First-principles data

Crystal & Symmetry & Case & Method & Remark & Result \\
\hline
In₂Al₂N₃As & Pm, monoclinic & -1% biaxial strain in the (001) plane & DFT-r2SCAN & - & density of states N(E) averaged over approximately E_F ± 0.2 eV 0.110 states/eV per atom; E_strained − E_unstrained 2.213 meV/atom; mean in-plane normal stress in the tension-positive convention -2.357 GPa \\
SrVNiAs2 & I-4m2 & - & DFT-r2SCAN & - & average volume per atom 19.8 Å³ per atom \\
intermetallic Mg₃IrAu₂ & P4/mmm, tetragonal & - & r2SCAN+D3(BJ)-ATM & - & E_form -0.54 eV per atom \\
MgZrN₂ (magnesium zirconium nitride) & R3̄m, rhombohedral & - & rSCAN & - & average volume per atom 11.4 Å³ per atom \\
ordered Mg₀.₂₅Cd₀.₂₅Hg₀.₅Te & P3m1, trigonal & - & DFT-PBEsol & - & lowest zone-center optical phonon frequency (negative if imaginary) 18.44 cm^-1; direction-averaged lattice contribution to the thermal conductivity at 300 K 1.523 W/mK; phonon thermal conductivity perpendicular to the c-axis at 300 K 1.733 W/mK; lattice thermal conductivity in the c direction at 300 K 1.102 W/mK; average lattice thermal conductivity of the isotopically pure crystal at 300 K 1.535 W/mK \\
Sc₂NiZnSi₂ (scandium nickel zinc silicide) & Pmm2, orthorhombic & - & DFT-PBEsol & doubtful: it relaxed to a cell whose proportions differ from the given one's by over 8% & v_L (polycrystal) 6.664 km s⁻¹; S-wave velocity of the polycrystalline material 3.963 km s⁻¹; Θ_D (elastic) 525.8 K \\
ScBiS₃ (scandium bismuth sulfide) & R3c, rhombohedral & +1.6% uniaxial strain along [1-100], other dimensions held & DFT-PBEsol & - & E_strained − E_unstrained 1.888 meV/atom; tension-positive uniaxial stress 1.600 GPa \\
intermetallic TiVW₂ & F4̄3m, cubic & - & PET-OMAD-S (machine-learned potential) & - & bulk modulus B_0 206 GPa \\
intermetallic NbVRe₂ & Fm3̄m, cubic & - & DFT-PBEsol & - & electrical resistivity at 300 K 12.4 μΩ·cm \\
η-AuSn4 & Ccce & -0.8% uniaxial strain along [100] & DFT-r2SCAN & without LO-TO splitting & maximum zone-center phonon frequency (no LO-TO splitting) 137 cm^-1 \\
L21 TiNi₂Ga & - & - & r2SCAN+rVV10 & - & theoretical electronic band gap 0.00 eV \\
BaMgAu2In2 & P-3m1 & - & HSEsol & - & average volume per atom 25.3 Å³ per atom \\